| Formula | Case | Theory | Remark | Result |
|---|---|---|---|---|
| amorphous Y2O3 | one N2 molecule, at one cell's bottleneck, in a ring of 4 Y and 4 O atoms, centred 1.6 Å from the nearest atom of the undisturbed glass, closest contact N to O 2.19 Å | transition-state theory on r2SCAN+rVV10 | not checked against measurements; a learned potential made the glass; bonds of the glass change; the gas is partly an ion, which semilocal DFT favours; a lower path may be missing; uncertain by an order of magnitude or more; a real film may be far more permeable | log10 of that cell's dilute-gas permeability in mol/(m s Pa) at 25 °C -72.7; log10 of that cell's dilute-gas permeability in mol/(m s Pa) at 200 °C -51.7; log10 of that cell's dilute-gas permeability in mol/(m s Pa) at 400 °C -41.0 |
| amorphous GeS$_{2}$ network | one CO molecule | transition-state theory on PBE0-D3(BJ) on r2SCAN+rVV10 geometries | not checked against measurements; a learned potential made the glass; uncertain by an order of magnitude or more; a real film may be far more permeable; in some cells the barrier is only a lower bound for its path, or one of the path's saddles is unconfirmed, so the barrier may be too low | log10 permeability in mol/(m s Pa) at 25 °C (dilute-gas limit, median of 5 cells) -23.3; log10 permeability in mol/(m s Pa) at 200 °C (dilute-gas limit, median of 5 cells) -20.2; log10 permeability in mol/(m s Pa) at 400 °C (dilute-gas limit, median of 5 cells) -18.5 |
| amorphous Y2Si2O7 | one Ar atom, at one cell's bottleneck, in a ring of 3 Y, 2 Si and 5 O atoms, centred 1.37 Å from the nearest atom of the undisturbed glass, closest contact Ar to O 2.49 Å | transition-state theory on r2SCAN+rVV10 | not checked against measurements; a learned potential made the glass; bonds of the glass change; uncertain by an order of magnitude or more; a real film may be far more permeable | log10 of that cell's dilute-gas permeability in mol/(m s Pa) at 25 °C -80.0; log10 of that cell's dilute-gas permeability in mol/(m s Pa) at 200 °C -55.8; log10 of that cell's dilute-gas permeability in mol/(m s Pa) at 400 °C -43.5; log10 of that cell's dilute-gas permeability in mol/(m s Pa) at 900 °C -31.0 |
| amorphous Nb$_{2}$O$_{5}$ network | one H2O molecule, at the bottleneck in one periodic cell, closest contact 1.65 Å between H of the gas and O of the glass, opening centred 2.38 Å from the nearest atom of the undisturbed structure | transition-state theory on r2SCAN+rVV10 | not checked against measurements; a learned potential made the glass; bonds of the glass change; may hold only below about 10^-8 Pa; for the intact gas, which may also react with the glass; a lower path may be missing; uncertain by an order of magnitude or more; a real film may be far more permeable | log10 of that cell's dilute-gas permeability in mol/(m s Pa) at 25 °C -10.1 |
| amorphous TiO$_{2}$ network | one N2 molecule, at the bottleneck in one periodic cell, closest contact 2.17 Å between N of the gas and O of the glass, opening centred 1.57 Å from the nearest atom of the undisturbed structure | transition-state theory on r2SCAN+rVV10 | not checked against measurements; a learned potential made the glass; bonds of the glass change; the gas only turns or shifts at the saddle; the barrier is only a lower bound for its path; a lower path may be missing; uncertain by an order of magnitude or more; a real film may be far more permeable | log10 of that cell's dilute-gas permeability in mol/(m s Pa) at 25 °C -89.4; log10 of that cell's dilute-gas permeability in mol/(m s Pa) at 200 °C -62.1; log10 of that cell's dilute-gas permeability in mol/(m s Pa) at 400 °C -48.2 |
| amorphous GeSe$_{2}$ network | one CO2 molecule, at the bottleneck in one periodic cell, closest contact 3.00 Å between O of the gas and Se of the glass, opening centred 2.28 Å from the nearest atom of the undisturbed structure | transition-state theory on r2SCAN+rVV10 | not checked against measurements; a learned potential made the glass; may hold only below about 10^5 Pa; uncertain by an order of magnitude or more; a real film may be far more permeable | log10 of that cell's dilute-gas permeability in mol/(m s Pa) at 25 °C -23.0 |
| amorphous TiSi2O6 | one Cl2 molecule, at one cell's bottleneck, in a ring of 4 Ti, 5 Si and 9 O atoms, centred 1.96 Å from the nearest atom of the undisturbed glass, closest contact Cl to O 2.65 Å | transition-state theory on r2SCAN+rVV10 | not checked against measurements; a learned potential made the glass; for the intact gas, which may also react with the glass; uncertain by an order of magnitude or more; a real film may be far more permeable | log10 of that cell's dilute-gas permeability in mol/(m s Pa) at 200 °C -35.8; log10 of that cell's dilute-gas permeability in mol/(m s Pa) at 400 °C -30.0; log10 of that cell's dilute-gas permeability in mol/(m s Pa) at 900 °C -24.0 |